Simulation summary

Pt/Ru(0001) with an interlayer of Rh and −1.3% strain on the slab
functional: RPBE with the computational hydrogen electrode
overpotential of oxygen reduction: 0.556 V
overpotential of hydrogen evolution: 0.14 V

Pt3Ru on Ir/Ru(0001) with an applied strain of +2%
functional: RPBE with the computational hydrogen electrode
overpotential of oxygen reduction: 1.18 V
overpotential of hydrogen evolution: 0.08 V

Pt/Pd(111) with an interlayer of Rh and +2% strain on the slab
functional: RPBE with the computational hydrogen electrode
overpotential of oxygen reduction: 0.611 V
overpotential of hydrogen evolution: 0.08 V

Cu3Rh/Rh(111)
functional: RPBE with the computational hydrogen electrode
overpotential of oxygen reduction: 1.30 V
overpotential of hydrogen evolution: 0.25 V

(111) surface of gold strained by −2%
functional: RPBE with the computational hydrogen electrode
overpotential of oxygen reduction: 0.788 V

Pd3Rh on Ir/Ru(0001) with an applied strain of +2%
functional: RPBE with the computational hydrogen electrode
overpotential of oxygen reduction: 1.02 V
overpotential of hydrogen evolution: 0.13 V

Pt3Au overlayer on Pd(111) with an interlayer of Rh
functional: RPBE with the computational hydrogen electrode
overpotential of oxygen reduction: 0.515 V
overpotential of hydrogen evolution: 0.08 V

Pt/Ir/Pt(111) at −1% strain
functional: RPBE with the computational hydrogen electrode
overpotential of oxygen reduction: 0.586 V
overpotential of hydrogen evolution: 0.10 V

Rh3Ni/Rh(111) at +1% strain
functional: RPBE with the computational hydrogen electrode
overpotential of oxygen reduction: 1.28 V

(111)-oriented iridium surface
functional: RPBE with the computational hydrogen electrode
overpotential of oxygen reduction: 0.837 V
overpotential of hydrogen evolution: 0.11 V